r2SCAN+rVV10 predicts that SrAg$_2$SnSe$_2$S$_2$ (space group No. 5) has an effective electron mass in the b direction of 0.20 m_e, a m$_e$* along c of 0.31 m_e and an effective electron mass along a* of 0.45 m_e. r2SCAN gives RuIrO$_4$ (space group No. 65) a bulk modulus B of 285 GPa. r2SCAN predicts that BaHf(AsO4)2 (space group P-3) has a CBM effective mass of 0.50 m_e. r2SCAN gives ScW$_2$ (space group No. 227) a real permittivity ε′ at 633 nm of 6.8 and an Im(ε) at 633 nm of 30.